Nb2HfO7 (C2/c, No. 15) by r2SCAN => formation energy -3.2 eV per atom